Simulation summary

formula, system, functional, remark, "summed IR stretch intensity (before the step, E ⊥ surface) [km/mol]"
"hydroxylated m-HfO2(-111) surface (OH coverage: 2.3 nm⁻² terminal, 2.3 nm⁻² bridging)", "those unreacted O-H bonds that were held in place (3 per cell) around the step O-H* + O-Hf(OH)3* → (O)2Hf(OH)2* + H2O (earlier: HfCl4 binds at O-H and loses Cl as HCl, then H2O replaces the grafted group's Cl with OH, releasing HCl (three times)), 1.3 nm² surface cell", finite-field PBEsol, not checked against measurements; each bond is taken as a local mode, 45